Ge2SeTe (Cm, monoclinic), (001) in-plane biaxial strain of -1.5%
functional: r2SCAN meta-GGA
energy relative to the unstrained cell: 2.101 meV/atom
mean in-plane stress, positive in tension: -0.838 GPa

K2VBr6 (Fm-3m, cubic), spins antiparallel between neighbouring (111) planes
functional: vdW-DF-cx
computed band gap: 0.00 eV

SiH4 (I-43m), -0.8% biaxial strain in the (111) plane
functional: HSE06+D3
computed smallest direct gap: 8.318 eV

Li4MnNiGe2S8 (Amm2, orthorhombic)
functional: r2SCAN meta-GGA
magnetic moment: 0.44 μB per atom

ytterbium oxychloride (YbOCl) (R-3m, rhombohedral), ε_[11-20] = -2%, uniaxial
functional: HSE06+D3
electron effective mass: 1.17 electron masses

Hf2SnS5Te (P3m1, trigonal), (0001) in-plane biaxial strain of +1.5%
functional: HSE12s
computed band gap: 0.00 eV

face-centered cubic palladium
functional: r2SCAN meta-GGA
bulk modulus: 184 GPa
experimental value: bulk modulus = 180.8 GPa (fcc)

Mg3RuPd2InGa2 (Amm2, orthorhombic)
functional: r2SCAN meta-GGA
bulk modulus: 100 GPa

Ba6ZrO8 (Fm-3m, cubic), [110]–[001] shear strain: +2.25%
functional: HSE06 hybrid DFT
mean distance to the nearest neighbour: 2.437 Å
shortest distance from Zr to its first shell of neighbours: 2.154 Å
longest distance from Zr to its first shell of neighbours: 2.155 Å

SnSe2 (R-3m)
functional: r2SCAN meta-GGA
computed smallest direct gap: 0.825 eV
experimental value: SnSe2 (CdI2 type, P-3m1): smallest direct gap = 1.62 eV (single crystal, 300 K, forbidden direct transitions, optical absorption edge)

ZnNiO2 (R3m, rhombohedral), ↑↑↓↓ spin order
functional: r2SCAN meta-GGA
magnetic moment: 0.00 μB per atom

AgNCO (Cmcm, orthorhombic), at p = 4 GPa
functional: N12-SX
computed smallest direct gap: 2.966 eV

Ti3S3SeTe2 (Cm)
functional: r²SCAN+D3(BJ)
volume: 22.9 Å³ per atom

PbAg2GeO4 (I222), at 16 GPa
functional: r2SCAN meta-GGA
volume: 13.0 Å³ per atom

Fe2Ni3Ge (P-3m1, trigonal), at p = 1.5 GPa
functional: CHGNet 0.3.0 (machine-learned potential)
volume: 11.5 Å³ per atom

Ga2Al2NAs3 (P3m1)
functional: r2SCAN meta-GGA
computed band gap: 0.00 eV

HfTi2SSe5 (P3m1, trigonal)
functional: rev-vdW-DF2
density of states within about 0.2 eV of the Fermi level: 0.267 states/eV per atom

Zr6GeSb (Pm-3, cubic)
functional: DFT (PBEsol)
Poisson's ratio (Hill average): 0.324
longitudinal speed of sound in a polycrystal: 4.851 km/s
transverse speed of sound in a polycrystal: 2.475 km/s
elastic Debye temperature: 301.3 K

Al4SnSiTe2 (I-4, tetragonal)
functional: DFT (PBEsol)
computed band gap: 0.90 eV

A15 Mo3Al, ε_[111] = -2%, uniaxial
functional: r2SCAN meta-GGA
density of states within about 0.2 eV of the Fermi level: 0.435 states/eV per atom
energy relative to the unstrained cell: 5.783 meV/atom
uniaxial stress, positive in tension: -5.955 GPa

Ti2Si2O7 (C2/m, monoclinic)
functional: MACE-MPA-0 (machine-learned potential)
remark: without LO-TO splitting
highest zone-center phonon: 1125 cm⁻¹

Ru7Ni (Pmmm, orthorhombic)
functional: MACE-MPA-0 (machine-learned potential)
remark: without LO-TO splitting
highest zone-center phonon: 192 cm⁻¹

Ba3Sc2ZrO9 (P-3m1)
functional: vdW-DF-cx
density of states within about 0.4 eV of the Fermi level: 0.800 states/eV per atom

SrAuO2 (Cmmm, orthorhombic)
functional: r2SCAN meta-GGA
formation energy: -1.64 eV per atom